Simulation summary

Formula; Symmetry; System; Method; Remark; Result
4H-SiC(0001) surface with one OH group bonded to each topmost Si; -; reaction O-H* + MoF6 → O-MoF5* + HF, 10 Pa gas pressure, 0.98 nm² cell; transition-state theory on HSE06-D3(BJ)//r2SCAN+rVV10; "not checked against measurements; on the hexagonally stacked one of this polytype's two terraces"; "Arrhenius activation energy of desorption of the gaseous product (250 °C) 0.32 eV; log10 of the rate constant of desorption of the gaseous product in s⁻¹ (250 °C) 12.7"
ordered Hf0.5Zr0.5O2; P-1, No. 2; B_O, ordered alloy, Wyckoff position 2i with 1 Hf, 2 Zr and 1 O neighbors at an average distance of 2.20 Å; r2SCAN; -; "distance from the B atom to its nearest neighbour, O (charge +5) 1.45 Å; displacement of the B atom from the lattice site (charge +5) 2.04 Å; distance from the B atom to its nearest neighbour, O (charge +1) 1.53 Å; displacement of the B atom from the lattice site (charge +1) 1.38 Å; distance from the B atom to its nearest neighbour, O (charge 0) 1.48 Å; displacement of the B atom from the lattice site (charge 0) 1.18 Å"